Calculated properties

- GaN (gallium(III) nitride) in #186, ordered alloy with Al substituting for 1 of 4 Ga atoms, WZ structure, P3m1 Ga$_3$AlN$_4$ cell, charge state q = 0, Al substituted on whole (0001) planes, tension ∥ [0001], other σ$_{ij}$ = 0: r2SCAN meta-GGA length of the most stretched Ga–N bond at 12.5% tensile strain 2.210 Å, length of the most stretched Ga–N bond at 14% tensile strain 2.267 Å, length of the most stretched Ga–N bond at 14.5% tensile strain 2.290 Å, length of the most stretched Ga–N bond at 15% tensile strain 2.322 Å, length of the most stretched Ga–N bond at 15.6% tensile strain 2.346 Å, length of the most stretched Ga–N bond at 16.2% tensile strain 2.381 Å